Computed values

Within SCAN+rVV10, monoclinic Sc2Se3 (#11) (remark: doubtful) is found to have an average electron effective mass of 0.78 m_e.
Within BEEF-vdW, trigonal RhMgCsCl6 (#149) (remark: doubtful) is found to have an average electron effective mass of 4.71 m_e.
hexagonal VKI3 (#194) was studied in DFT-PBEsol (remark: not the ground state; doubtful: the gap is so narrow that the bands may be inverted), where its average electron effective mass equals 0.72 m_e.
Within WC, trigonal TiLi2F6 (#162) (remark: doubtful) is found to have an average electron effective mass of 8.74 m_e.
Within DFT (LDA), ZnIn2Cl4 (C2/m) is found to have an average electron effective mass of 0.56 m_e.
Within vdW-DF, hexagonal GaInSSe (#186) is found to have an average electron effective mass of 0.15 m_e.
tetragonal CdLi2SiTe4 (#121) was studied in DFT-r2SCAN (remark: doubtful), where its average electron effective mass equals 0.26 m_e.
monoclinic ZnCdMg2S4 (#8) was studied in DFT-r2SCAN, where its average electron effective mass equals 0.23 m_e.
monoclinic VNaOCl4 (#5) was studied in HSE06+D3(BJ) (remark: doubtful), where its average electron effective mass equals 2.51 m_e.
rhombohedral Y2OH4 (#166) was studied in WC, where its average electron effective mass equals 0.91 m_e.
Within DFT-PBEsol, tetragonal Ga2InP2As (#119) is found to have an average electron effective mass of 0.06 m_e.
Within DFT-PBEsol, B1 CsF (ε_[001] = +0.8%, uniaxial) is found to have an average electron effective mass of 0.40 m_e.
cubic Co4NbTa3Si4 (#215) was studied in DFT (LDA), where its average electron effective mass equals 0.23 m_e.
rhombohedral InB5P6 (#146) was studied in DFT-r2SCAN, where its average electron effective mass equals 0.33 m_e.
Within DFT-PBEsol, monoclinic In2AgLi3Cl6 (#5) is found to have an average electron effective mass of 0.59 m_e.
Within DFT-PBEsol, rhombohedral ZnLaAsO (#166) is found to have an average electron effective mass of 0.18 m_e.
monoclinic Sn2Mg2P3As (#5) was studied in SOGGA, where its average electron effective mass equals 0.11 m_e.
hexagonal Al2AuAgO4 (#187) was studied in TASK, where its average electron effective mass equals 0.61 m_e.
Within N12, MgCdZn2Te4 (R3m) is found to have an average electron effective mass of 0.09 m_e.
tetragonal CdLi2I4 (#111) was studied in DFT-PBEsol, where its average electron effective mass equals 0.28 m_e.
Within DFT-PBEsol, tetragonal HgRbCsGeSe4 (#82) is found to have an average electron effective mass of 0.29 m_e.
Sn2ZrSiO6 (R3) was studied in rVV10, where its average electron effective mass equals 0.99 m_e.
cubic RbNaTe (#216) was studied in WC, where its average electron effective mass equals 0.26 m_e.
tetragonal ZnMgCa2Cs4As4 (#121) was studied in DFT-r2SCAN, where its average electron effective mass equals 0.20 m_e.
monoclinic In2Y2Se5S (#8) was studied in r2SCAN+D3(BJ)-ATM, where its average electron effective mass equals 0.19 m_e.
trigonal AlGeP (#156) was studied in SCAN+rVV10, where its average electron effective mass equals 0.35 m_e.
monoclinic GaIn3S4Te2 (#8) was studied in DFT-r2SCAN, where its average electron effective mass equals 0.25 m_e.
monoclinic In2Au2Se3S (#6) was studied in r2SCAN+D3(BJ), where its average electron effective mass equals 0.33 m_e.
monoclinic Sn2Cd2S3Se (#8) was studied in N12, where its average electron effective mass equals 0.52 m_e.
monoclinic LaBaF5 (#15) was studied in DFT-HSE06, where its average electron effective mass equals 0.71 m_e.
Within DFT-PBEsol, tetragonal BeK2O2 (#139) is found to have an average electron effective mass of 0.49 m_e.
Within WC, tetragonal SnSr4S5 (#139) is found to have an average electron effective mass of 0.17 m_e.